DFT results

[LDA] (111)-oriented SrTiO3/CaHfO3 perovskite superlattice, 3 and 1 cation planes in turn, stress-free, space group R3, pseudocubic axes a ≤ b ≤ c, single domain at 0 K and fixed strain (remark: the same calculation in r2SCAN+rVV10 missed its lab check; the cell is polar, so this may be a frozen ferroelectric's response; omits the quantum motion that keeps real SrTiO3 non-polar): orientationally averaged static dielectric constant = 62.3, static εr normal to the layers = 62.1, static dielectric tensor component εaa = 61.9, b-axis static dielectric constant = 62.2, static dielectric constant along c = 62.7
[LDA] anatase TiO2 co-doped with 1 Be substituting for Ti and 2 interstitial H per 8 formula units, lowest-energy arrangement identified, zero stress, space group P1, ideal anatase setting with a ≤ b, monodomain, clamped (constant-strain) response at 0 K (remark: the same calculation in r2SCAN+rVV10 missed its lab check): orientationally averaged static dielectric constant = 32.8, static dielectric tensor component εaa = 33.6, b-axis static dielectric constant = 42.0, static dielectric constant along c = 22.7
[r²SCAN] Ta/N co-substituted polar orthorhombic Hf0.5Zr0.5O2, Ta at 6.25% of the cation sublattice and N at 3.12% of the anion sublattice, unstressed, disorder represented by a single Hf15Zr15Ta2O62N2 quasirandom cell: tr(ε^S)/3 (static, relative) = 24.4, ε11^S (static, a = long axis) = 21.0, constant-strain static dielectric constant, b-axis component = 26.5, εcc(0) at fixed strain, c being the polar axis = 25.7
[r2SCAN+rVV10] polar orthorhombic Hf0.5Zr0.5O2 doped with 6.25% Sc (cation-site basis) with both compensating (1.56%) and uncompensated (1.56%) vacancies on the O sites, unstressed, disorder represented by a single Hf15Zr15Sc2O62 quasirandom cell (remark: not checked against measurements): tr(ε^S)/3 (static, relative) = 22.9, average ion-clamped dielectric constant ε∞ = 5.06, ε11^S (static, a = long axis) = 20.0, constant-strain static dielectric constant, b-axis component = 23.9, εcc(0) at fixed strain, c being the polar axis = 24.7
[HSE06] P42/nmc-phase Hf0.25Zr0.75O2 whose cation sites are 3.12% Sr and whose O sites are 1.56% vacant, the vacancies compensating the dopant, unstressed, disorder represented by a single Zr24Hf7SrO63 quasirandom cell (remark: the same calculation in r2SCAN+rVV10 missed its lab check; the tetragonal cell is distorted, and is tetragonal only on average): tr(ε^S)/3 (static, relative) = 55.4, minimum principal static dielectric constant (clamped, constant strain) = 20.9, intermediate principal static dielectric constant at constant strain = 43.6, highest principal component of the static clamped-strain permittivity = 101.7
[r2SCAN+rVV10 with PBEsol's Born charges and ε∞] anatase TiO2 with 1 Hf for Ti in 8 formula units, (101) film at +2% biaxial strain, space group P1, the ideal anatase cell's axes, single domain at 0 K and fixed strain (remark: this method missed its lab check; the cell is polar, so this may be a frozen ferroelectric's response): orientationally averaged static dielectric constant = 62.2, out-of-plane ε(0) = 51.8, static dielectric tensor component εaa = 58.5, b-axis static dielectric constant = 98.6, static dielectric constant along c = 29.4
[HSE06] polar o-phase of Hf0.75Zr0.25O2 (Pca2₁), unstressed, disorder represented by a single Hf24Zr8O64 quasirandom cell: tr(ε^S)/3 (static, relative) = 21.7, ε11^S (static, a = long axis) = 19.0, constant-strain static dielectric constant, b-axis component = 23.6, εcc(0) at fixed strain, c being the polar axis = 22.5
[LDA] P42/nmc-phase HfO2 whose cation sites are 12.5% Y and whose O sites are 3.12% vacant, the vacancies compensating the dopant, in-plane cell vectors of the polar phase's (111) plane scaled by 0% biaxial strain, own orientation of lowest energy, one special quasi-random Hf28Y4O62 cell (remark: the same calculation in r2SCAN+rVV10 missed its lab check; the tetragonal cell is distorted, and is tetragonal only on average): tr(ε^S)/3 (static, relative) = 30.4, clamped static out-of-plane κ for a fourfold axis about 55° to the film normal = 27.2, minimum principal static dielectric constant (clamped, constant strain) = 26.9, intermediate principal static dielectric constant at constant strain = 29.1, highest principal component of the static clamped-strain permittivity = 35.1
[LDA] monoclinic ZrO2 (P21/c) alloyed with Lu and Ta at 6.25% and 6.25% of the metal sites, respectively, unstressed, disorder represented by a single Zr28Lu2Ta2O64 quasirandom cell: tr(ε^S)/3 (static, relative) = 19.7, minimum principal static dielectric constant (clamped, constant strain) = 15.9, intermediate principal static dielectric constant at constant strain = 20.6, highest principal component of the static clamped-strain permittivity = 22.5
[r²SCAN] polar orthorhombic (Pca21) HfO2 with Sm on 18.8% of the cation sites and compensating vacancies on 4.69% of the O sites, stress-free, one quasi-random Hf26Sm6O61 cell (remark: the polar phase is strongly distorted): tr(ε^S)/3 (static, relative) = 24.9, ε11^S (static, a = long axis) = 21.7, constant-strain static dielectric constant, b-axis component = 24.7, εcc(0) at fixed strain, c being the polar axis = 28.3
[r2SCAN+rVV10 with PBEsol's Born charges and ε∞] anatase TiO2 co-doped with 1 Y substituting for Ti and 1 interstitial H per 16 formula units, lowest arrangement found, stress-free, space group Pm, the ideal anatase cell's axes a ≤ b, single domain at 0 K and fixed strain (remark: this method missed its lab check): orientationally averaged static dielectric constant = 44.9, static dielectric tensor component εaa = 54.3, b-axis static dielectric constant = 53.1, static dielectric constant along c = 27.2
[GGA-PBEsol] tetragonal (P42/nmc) Hf0.5Zr0.5O2 with Sb on 6.25% of the cation sites and compensating vacancies on 1.56% of the O sites, stress-free, one quasi-random Hf15Zr15Sb2O63 cell (remark: the same calculation in r2SCAN+rVV10 missed its lab check; the tetragonal cell is distorted, and is tetragonal only on average): tr(ε^S)/3 (static, relative) = 38.6, minimum principal static dielectric constant (clamped, constant strain) = 24.3, intermediate principal static dielectric constant at constant strain = 40.9, highest principal component of the static clamped-strain permittivity = 50.6
[r2SCAN+rVV10 with PBEsol's Born charges and ε∞] rutile modification of TiO2, (110)-oriented film with 25% of the coherent strain on IrO2, P42/mnm symmetry, axes of the ideal rutile cell, a ≤ b, monodomain at 0 K and fixed strain (remark: this method missed its lab check; functionals disagree on whether it's polar; its symmetry isn't settled; one mode may be slightly unstable; undoped rutile TiO2 comes out much too soft): orientationally averaged static dielectric constant = 4270, out-of-plane ε(0) = 474, static dielectric tensor component εaa = 467, b-axis static dielectric constant = 467, static dielectric constant along c = 11880
[r²SCAN] P42/nmc tetragonal Hf0.5Zr0.5O2 containing 6.25% germanium on the metal sites, in-plane cell vectors of the polar phase's (111) plane scaled by -2% biaxial strain, own orientation of lowest energy, one special quasi-random Hf15Zr15Ge2O64 cell (remark: the same calculation in r2SCAN+rVV10 missed its lab check; the tetragonal cell is distorted, and is tetragonal only on average): tr(ε^S)/3 (static, relative) = 32.5, clamped static out-of-plane κ for a fourfold axis about 55° to the film normal = 34.9, minimum principal static dielectric constant (clamped, constant strain) = 18.6, intermediate principal static dielectric constant at constant strain = 35.5, highest principal component of the static clamped-strain permittivity = 43.4
[r²SCAN] monoclinic HfO2 of space group P21/c doped with Sc at a 3.12% cation-site fraction and F at a 1.56% anion-site fraction, unstressed, disorder represented by a single Hf31ScO63F quasirandom cell: tr(ε^S)/3 (static, relative) = 17.5, minimum principal static dielectric constant (clamped, constant strain) = 14.5, intermediate principal static dielectric constant at constant strain = 18.1, highest principal component of the static clamped-strain permittivity = 19.7
[r2SCAN+rVV10] Ba-doped monoclinic ZrO2 (P21/c) with Ba on 3.12% of cation sites and charge-compensating vacancies on 1.56% of O sites, in-plane cell vectors of the polar phase's (111) plane scaled by +1% biaxial strain, own orientation of lowest energy, one special quasi-random Zr31BaO63 cell (remark: not checked against measurements): tr(ε^S)/3 (static, relative) = 21.6, static permittivity normal to the film at fixed strain, with its long axis at about 55° to the film's normal, its twofold axis at about 55° to the film's normal and the normal within its obtuse angle = 23.3, average ion-clamped dielectric constant ε∞ = 5.03, minimum principal static dielectric constant (clamped, constant strain) = 19.3, intermediate principal static dielectric constant at constant strain = 21.9, highest principal component of the static clamped-strain permittivity = 23.5
[r2SCAN+rVV10] P42/nmc-phase Hf0.5Zr0.5O2 whose cation sites are 3.12% Ca and whose O sites are 1.56% vacant, the vacancies compensating the dopant, in-plane cell vectors of the polar phase's (001) plane scaled by -2% biaxial strain, own orientation of lowest energy, one special quasi-random Zr16Hf15CaO63 cell (remark: this method missed its lab check): tr(ε^S)/3 (static, relative) = 51.7, static ε33^S/ε0 (axis 3 along both the film normal and the fourfold axis) = 19.2, minimum principal static dielectric constant (clamped, constant strain) = 19.0, intermediate principal static dielectric constant at constant strain = 53.6, highest principal component of the static clamped-strain permittivity = 82.6
[r²SCAN] P42/nmc-phase ZrO2 whose cation sites are 6.25% Y and whose O sites are 1.56% vacant, the vacancies compensating the dopant, in-plane cell vectors of the polar phase's (111) plane scaled by -2% biaxial strain, own orientation of lowest energy, one special quasi-random Zr30Y2O63 cell (remark: the same calculation in r2SCAN+rVV10 missed its lab check; the tetragonal cell is distorted, and is tetragonal only on average): tr(ε^S)/3 (static, relative) = 41.1, clamped static out-of-plane κ for a fourfold axis about 55° to the film normal = 50.8, minimum principal static dielectric constant (clamped, constant strain) = 20.0, intermediate principal static dielectric constant at constant strain = 37.8, highest principal component of the static clamped-strain permittivity = 65.5
[LDA] monoclinic (P21/c) HfO2 with Fe on 6.25% of the cation sites and compensating vacancies on 1.56% of the O sites, stress-free, one quasi-random Hf30Fe2O63 cell: tr(ε^S)/3 (static, relative) = 18.1, minimum principal static dielectric constant (clamped, constant strain) = 15.2, intermediate principal static dielectric constant at constant strain = 18.7, highest principal component of the static clamped-strain permittivity = 20.3
[HSE06] monoclinic (P21/c) HfO2 with Ti on 9.38% of the cation sites, stress-free, one quasi-random Hf29Ti3O64 cell: tr(ε^S)/3 (static, relative) = 18.9, minimum principal static dielectric constant (clamped, constant strain) = 15.2, intermediate principal static dielectric constant at constant strain = 19.3, highest principal component of the static clamped-strain permittivity = 22.0
[GGA-PBEsol] Si-doped polar orthorhombic Hf0.5Zr0.5O2 (Pca2₁) with Si on 6.25% of cation sites, (111) film, -2% epitaxial strain, one Hf15Zr15Si2O64 SQS supercell (remark: not checked against measurements; linear only in small fields): tr(ε^S)/3 (static, relative) = 28.1, out-of-plane static dielectric constant at fixed strain = 30.5, ε11^S (static, a = long axis) = 20.1, constant-strain static dielectric constant, b-axis component = 29.1, εcc(0) at fixed strain, c being the polar axis = 35.2
[LDA] P42/nmc-phase ZrO2 whose cation sites are 6.25% Ag and whose O sites are 4.69% vacant, the vacancies compensating the dopant, unstressed, disorder represented by a single Zr30Ag2O61 quasirandom cell (remark: the same calculation in r2SCAN+rVV10 missed its lab check; functionals disagree widely): tr(ε^S)/3 (static, relative) = 38.3, minimum principal static dielectric constant (clamped, constant strain) = 23.7, intermediate principal static dielectric constant at constant strain = 38.4, highest principal component of the static clamped-strain permittivity = 52.7
[LDA] perovskite-type SrTiO3 co-doped on the Ti sublattice with 1 Mg and 2 Ta per 4 formula units, lowest arrangement found, stress-free, space group P-1, pseudocubic axes a ≤ b ≤ c, single domain at 0 K and fixed strain (remark: the same calculation in r2SCAN+rVV10 missed its lab check; functionals disagree over twofold along one direction; omits the quantum motion that keeps real SrTiO3 non-polar): orientationally averaged static dielectric constant = 116, static dielectric tensor component εaa = 97.3, b-axis static dielectric constant = 137, static dielectric constant along c = 113
[r²SCAN] Dy-doped polar orthorhombic HfO2 (Pca2₁) with Dy on 18.8% of cation sites and charge-compensating vacancies on 4.69% of O sites, unstressed, disorder represented by a single Hf26Dy6O61 quasirandom cell (remark: the polar phase is strongly distorted): tr(ε^S)/3 (static, relative) = 24.8, ε11^S (static, a = long axis) = 21.2, constant-strain static dielectric constant, b-axis component = 24.4, εcc(0) at fixed strain, c being the polar axis = 28.7
[r2SCAN+rVV10] Gd-doped monoclinic HfO2 (P21/c) with Gd on 6.25% of cation sites and charge-compensating vacancies on 1.56% of O sites, in-plane cell vectors of the polar phase's (111) plane scaled by -2% biaxial strain, own orientation of lowest energy, one special quasi-random Hf30Gd2O63 cell (remark: not checked against measurements; the monoclinic phase is strongly distorted): tr(ε^S)/3 (static, relative) = 21.7, εr,⊥ (static, clamped), long axis ~55° and twofold axis ~55° to the film's normal, normal within its acute angle = 22.5, average ion-clamped dielectric constant ε∞ = 4.55, minimum principal static dielectric constant (clamped, constant strain) = 16.5, intermediate principal static dielectric constant at constant strain = 21.1, highest principal component of the static clamped-strain permittivity = 27.4
[GGA-PBEsol] La-doped polar orthorhombic Hf0.5Zr0.5O2 (Pca2₁) with La on 6.25% of cation sites and charge-compensating vacancies on 1.56% of O sites, (111) film, +3% epitaxial strain, one Hf15Zr15La2O63 SQS supercell (remark: not checked against measurements): tr(ε^S)/3 (static, relative) = 35.4, out-of-plane static dielectric constant at fixed strain = 34.7, average ion-clamped dielectric constant ε∞ = 5.25, ε11^S (static, a = long axis) = 24.4, constant-strain static dielectric constant, b-axis component = 34.9, εcc(0) at fixed strain, c being the polar axis = 47.0
[r2SCAN+rVV10] Ga-doped monoclinic HfO2 (P21/c) with Ga on 18.8% of cation sites and charge-compensating vacancies on 4.69% of O sites, unstressed, disorder represented by a single Hf26Ga6O61 quasirandom cell: tr(ε^S)/3 (static, relative) = 16.6, minimum principal static dielectric constant (clamped, constant strain) = 14.9, intermediate principal static dielectric constant at constant strain = 16.9, highest principal component of the static clamped-strain permittivity = 18.0
[HSE06] Be-doped polar orthorhombic Hf0.5Zr0.5O2 (Pca2₁) with Be on 9.38% of cation sites and charge-compensating vacancies on 4.69% of O sites, unstressed, disorder represented by a single Zr15Hf14Be3O61 quasirandom cell: tr(ε^S)/3 (static, relative) = 21.8, ε11^S (static, a = long axis) = 20.5, constant-strain static dielectric constant, b-axis component = 21.6, εcc(0) at fixed strain, c being the polar axis = 23.2
[r2SCAN+rVV10] Cd-doped polar orthorhombic HfO2 (Pca2₁) with Cd on 6.25% of cation sites and charge-compensating vacancies on 3.12% of O sites, unstressed, disorder represented by a single Hf30Cd2O62 quasirandom cell: tr(ε^S)/3 (static, relative) = 20.5, ε11^S (static, a = long axis) = 18.7, constant-strain static dielectric constant, b-axis component = 21.3, εcc(0) at fixed strain, c being the polar axis = 21.4
[LDA] Ca-doped polar orthorhombic HfO2 (Pca2₁) with Ca on 3.12% of cation sites and charge-compensating vacancies on 1.56% of O sites, (111) film, +3% epitaxial strain, one Hf31CaO63 SQS supercell (remark: not checked against measurements): tr(ε^S)/3 (static, relative) = 25.6, out-of-plane static dielectric constant at fixed strain = 24.7, average ion-clamped dielectric constant ε∞ = 5.08, ε11^S (static, a = long axis) = 21.4, constant-strain static dielectric constant, b-axis component = 27.9, εcc(0) at fixed strain, c being the polar axis = 27.4
[LDA] Pb-doped polar orthorhombic Hf0.5Zr0.5O2 (Pca2₁) with Pb on 9.38% of cation sites and charge-compensating vacancies on 4.69% of O sites, unstressed, disorder represented by a single Zr15Hf14Pb3O61 quasirandom cell: tr(ε^S)/3 (static, relative) = 25.3, ε11^S (static, a = long axis) = 22.3, constant-strain static dielectric constant, b-axis component = 24.6, εcc(0) at fixed strain, c being the polar axis = 29.0
[LDA] monoclinic ZrO2 (P21/c) alloyed with Ga and Nb at 3.12% and 3.12% of the metal sites, respectively, unstressed, disorder represented by a single Zr30GaNbO64 quasirandom cell: tr(ε^S)/3 (static, relative) = 20.0, minimum principal static dielectric constant (clamped, constant strain) = 16.3, intermediate principal static dielectric constant at constant strain = 20.8, highest principal component of the static clamped-strain permittivity = 22.8